PBEsol predicts that LiSc3 in Immm has a DOS near E$_{F}$ (about ±0.4 eV) of 1.423 states/eV per atom, an intraband plasma frequency ω$_{p}$ (isotropic average) of 2.767 eV, a direction-averaged ρλ of 13.41 10⁻¹⁶ Ω m² and a ΔE$_{mix}$ vs. P63/mmc Sc and P63/mmc Li of 120.4 meV atom⁻¹.
MACE-MPA-0 (machine-learned potential) gives Na$_{4}$MgZnSi$_{2}$O$_{8}$ in P1 a Voigt–Reuss–Hill shear modulus of 35.30 GPa, an isotropic Young's modulus in the Voigt–Reuss–Hill (VRH) scheme of 91.00 GPa, a highest Γ-point phonon frequency of the simulation cell of 894.2 1/cm, a mixing enthalpy with respect to Pc Na$_{2}$MgSiO$_{4}$ and Pc Na$_{2}$ZnSiO$_{4}$ of 0.569 meV atom⁻¹, a VRH Poisson's ratio of 0.289 and a longitudinal sound speed in the polycrystalline material of 6.421 km s⁻¹.
PBE gives In$_{2}$GaAlN$_{4}$(010) in Cm (8.4 Å thick film) an electron affinity (EA) of 4.5 eV.
PET-MAD-S 1.6 (machine-learned potential) gives AlVSe$_{4}$ in C2 a mean atomic volume of 27 Å³ per atom.
HSE06@PBE predicts that a nanosheet of γ-indium monoselenide (3-layer slab) has an ionization potential of 5.8 eV.
r²SCAN predicts that Hf$_{3}$ZrTi$_{2}$N$_{6}$(100) in C2/m (9.4 Å thick film) has an average nearest-neighbour interatomic distance of 2.135 angstrom, a slab thickness d between the centres of the outermost atoms of 7.818 angstrom and a shortest nearest-neighbor distance of 2.076 angstrom.
SevenNet-l3i5 (machine-learned potential) gives Na$_{2}$LiRh$_{3}$O$_{6}$ in C2/m a polycrystalline transverse sound velocity of 2.868 km s⁻¹ and a θ$_{D}$ from elastic constants of 432.7 K.
PBE gives the (100) surface of NbWSi4 in C2/m (4.0 Å film) a surface energy σ of 2.1 J/m².
rev-vdW-DF2 gives Sc$_{2}$Ge$_{2}$S$_{5}$ in P$\bar{3}$m1 a unit-cell edge length a of 3.762 angstrom, a c-axis length of 15.18 angstrom, a calculated density of 3.530 g/cm³, an average nearest-neighbour interatomic distance of 2.598 angstrom and a mean interlayer distance of 15.18 angstrom.
HSE06 gives a Cd-for-Ga substitution (Cd$_{\mathrm{Ga}}$) (site 4 of 4) in a sheet of ordered GaSe$_{0.75}$S$_{0.25}$ (on 1 of 16 sublattice sites) (remark: doubtful) an ionization potential of 6.2 eV.
PBEsol gives a Fe-for-Al substitution (Fe$_{\mathrm{Al}}$) in AlBN$_{2}$ in P3m1 (biaxial ε$_{∥}$ = -1.6% on (0001), doping level 1/9) a total spin magnetic moment of the cell of 5.001 Bohr magnetons and a max. atomic spin moment m$_{s}$ of 3.437 Bohr magnetons.
r²SCAN predicts that a neutral B interstitial in AlBP2 in P-4m2 (32-atom cell) has a total spin magnetic moment of the cell of 1 Bohr magnetons and a max. atomic spin moment m$_{s}$ of 0.055 Bohr magnetons.
PBEsol predicts that YBiGa$_{2}$O$_{6}$ in R3 has an effective mass of electrons of 0.69 m₀.
PBE+D3(BJ) predicts that Be$_{2}$Cd$_{3}$S$_{4}$Te(100) in I$\bar{4}$m2 (5.8 Å thick film) (remark: doubtful) has a work function φ of 4.1 eV.
rev-vdW-DF2 predicts that a neutral S vacancy (V$_{\mathrm{S}}$) (site 5 of 5) in ordered MoS$_{1.25}$Se$_{0.75}$ in P3m1 (relative to the pure elements, supercell of 36 atoms) has a defect formation energy of 3.3 eV.
MS2 predicts that the (010) surface of Ge3SSeTe in Cm (10.0 Å film) (remark: doubtful: it includes the strain energy of another functional's geometry) has a surface energy σ of 0.3 J/m².